Within HSE06, Al2GaN2P (P3m1, No. 156) is found to have a mean density of states in a window of roughly ±0.4 eV centred on EF of 0.044 states/eV per atom.
Within MS-PBEl, the Se_Te defect (next to 4 Ba and 2 La) in LaBaTe2 (P4/mmm, No. 123) (substituted fraction x = 1/16) is found to have a mean density of states in a window of roughly ±0.4 eV centred on EF of 0.494 states/eV per atom.
Within HSE12s, Ni3PdGeSi3 (R3, No. 146) (remark: doubtful: the average over energy may be far from the value at the Fermi level itself, and can even change the other way) is found to have a mean density of states in a window of roughly ±0.4 eV centred on EF of 0.271 states/eV per atom.
Within PBEsol, the Hg_Zn defect (site 3 of 3) in Zn11Ca (I41/amd, No. 141) (substituted fraction x = 1/22) is found to have a mean density of states in a window of roughly ±0.4 eV centred on EF of 0.199 states/eV per atom.
Within OFR2, the O_N defect (next to 5 Ti and 1 Zr) in Ti4Zr3HfN4 (Pm, No. 6) (substituted fraction x = 1/8) is found to have a mean density of states in a window of roughly ±0.4 eV centred on EF of 0.509 states/eV per atom.
orthorhombic RuB2 was studied in HSE12, where its mean density of states in a window of roughly ±0.4 eV centred on EF equals 0.113 states/eV per atom.
Within PBEsol, HfAgZn (I4mm) is found to have a mean density of states in a window of roughly ±0.4 eV centred on EF of 0.739 states/eV per atom.
The Al_Zn defect (next to 4 Ta and 8 Zn) in Zn3Ta (P4/mmm, No. 123) (substituted fraction x = 1/24) was studied in HSE06, where its mean density of states in a window of roughly ±0.4 eV centred on EF equals 0.230 states/eV per atom.
Within HSE06, AgIrMoW (Pmm2, No. 25) is found to have a mean density of states in a window of roughly ±0.4 eV centred on EF of 0.579 states/eV per atom.
Within HSE06, NiCo3Fe4B4 (Amm2, No. 38) (remark: doubtful: the cell isn't fully relaxed) is found to have a mean density of states in a window of roughly ±0.4 eV centred on EF of 0.295 states/eV per atom, a spin polarization around the Fermi energy of -19.49 % and a highest spin moment of any atom of 2.995 μ_B.
Within PBEsol, MnYBaS4 (P21/m, No. 11) is found to have a mean density of states in a window of roughly ±0.4 eV centred on EF of 0.272 states/eV per atom, a spin polarization around the Fermi energy of 93.23 % and a highest spin moment of any atom of 3.135 μ_B.
Zn3Ag9Sr (P-1, No. 2) was studied in PBEsol, where its mean density of states in a window of roughly ±0.4 eV centred on EF equals 0.339 states/eV per atom.
The Mn_W^{×} defect in WMnO4 (P-1, No. 2) (36 atoms/cell) was studied in HSE06, where its mean density of states in a window of roughly ±0.4 eV centred on EF equals 0.000 states/eV per atom, its total magnetization of the cell equals 3 μ_B and its highest spin moment of any atom equals 4.437 μ_B.
Sb4AsTe7 (P-3m1, No. 164) was studied in HSE06+D3(BJ), where its mean density of states in a window of roughly ±0.4 eV centred on EF equals 0.324 states/eV per atom.
Within r²SCAN+rVV10, a neutral Al vacancy (site 1 of 2) in V12MnAl3 (Pmmm) (32-atom cell) is found to have a mean density of states in a window of roughly ±0.4 eV centred on EF of 1.128 states/eV per atom.
The Ca_Hf defect (14-fold site) in AlHf3N (Cmcm, No. 63) (5.56% Ca doping) was studied in mBEEF, where its mean density of states in a window of roughly ±0.4 eV centred on EF equals 0.495 states/eV per atom.
The Sn_Ge defect in ZnGeAs2 (P-4m2, No. 115) (substituted fraction x = 1/8) was studied in LDA, where its mean density of states in a window of roughly ±0.4 eV centred on EF equals 0.085 states/eV per atom.
Pd substituting for Cu (site 2 of 2) in PtCu3 (I4/mmm) (1 in 24) was studied in HSE06, where its mean density of states in a window of roughly ±0.4 eV centred on EF equals 0.256 states/eV per atom.
Within BEEF-vdW, the V_Sr^{×} defect in SnZn4Ag3Sr2 (P-4m2, No. 115) (30 atoms/cell) is found to have a mean density of states in a window of roughly ±0.4 eV centred on EF of 0.420 states/eV per atom.
Within r²SCAN+SOC, the In_i^{×} defect in In3RuY (Pm-3m, No. 221) (30 atoms/cell) is found to have a mean density of states in a window of roughly ±0.4 eV centred on EF of 0.364 states/eV per atom.
In substituting for Ge in ThGe (Fm-3m) (1 in 16) was studied in PBEsol, where its mean density of states in a window of roughly ±0.4 eV centred on EF equals 0.451 states/eV per atom.
Within r2SCAN, the N_C defect (site 2 of 2) in Nb4HfC3 (P63/mmc, No. 194) (5.56% N doping) is found to have a mean density of states in a window of roughly ±0.4 eV centred on EF of 0.545 states/eV per atom.
Within HSE12s, the Cd_Ta defect in MoTaN (P4/nmm, No. 129) (substituted fraction x = 1/8) is found to have a mean density of states in a window of roughly ±0.4 eV centred on EF of 0.198 states/eV per atom.
The Ca_i^{×} defect in Fe4CaSb12 skutterudite (34 atoms/cell) was studied in PBEsol, where its mean density of states in a window of roughly ±0.4 eV centred on EF equals 0.710 states/eV per atom, its spin polarization around the Fermi energy equals -9.43 %, its total magnetization of the cell equals 0.880 μ_B and its highest spin moment of any atom equals 0.199 μ_B.